DFT results

ordered Hf0.5Zr0.5O2 (Pc), N–Al complex (N_O–Al_Hf), polar orthorhombic phase, Hf and Zr in alternate (001) planes, charge +3, spin 1/2, on the O site with 2 Hf and 1 Zr at a mean 2.11 Å, about C1 symmetry, nucleus: Zr with 7 O at 2.09 to 2.28 Å, 3.19 Å from the atom with the most spin / DD-PBE0 on HSE06 geometries (remark: the isotropic part lacks core polarization) / axial ⁹¹Zr hyperfine coupling b (A∥ = a + 2b): -1.61 MHz